| Compound | Symmetry | Theory | Remark | ΔEf [eV per atom] |
|---|---|---|---|---|
| Co5IrSc6 | Cmmm | HSE06 | doubtful: it includes the strain energy of another functional's geometry | -0.6 |
| AgPdPt2Mg4 | R-3m | PET-OMat-S (machine-learned potential) | - | -0.7 |
| CrMo2Nb3C6 | C2/m | HSE06 | - | 0.0 |
| BiMg2KRbSb | Imm2 | PBEsol | - | -0.5 |
| In3Cd3Pd2 | Amm2 | SCAN | doubtful: it includes the strain energy of another functional's geometry | -0.3 |
| SrCa2Au3 | P4/mmm | PBEsol | - | -0.7 |
| SnAg4Pd2Mg8Si | C2/m | PET-OMAD-S (machine-learned potential) | - | -0.3 |
| CoIr2Ru2 | R3m | MACE-MPA-0 (machine-learned potential) | - | 0.1 |